Calculated properties

- 4H-SiC (P63mc), C on Si's site next to vanadium (V, which isn't a vacancy) on Si's site, 4H polytype, charge -1, spin 1, on the quasi-cubic site of Si and the quasi-cubic site of Si, about C1 symmetry, nucleus: Si with 4 C at 1.85 to 1.91 Å, 3.06 Å from the atom with the most spin: DD-PBE0 on HSE06 geometries (remark: the isotropic part lacks core polarization) isotropic ²⁹Si hyperfine coupling a -20.0 MHz, axial ²⁹Si hyperfine coupling b (A∥ = a + 2b) -0.78 MHz
- diamond cubic Si, nearest-neighbor Zn(Si)–Crᵢ pair, charge 0, spin 2, about Cs symmetry, nucleus: Si with 4 Si at 2.33 to 2.36 Å, 4.88 Å from the atom with the most spin: PBEsol on HSE06 geometries (remark: the isotropic part lacks core polarization) isotropic ²⁹Si hyperfine coupling a -10.9 MHz, axial ²⁹Si hyperfine coupling b (A∥ = a + 2b) -0.99 MHz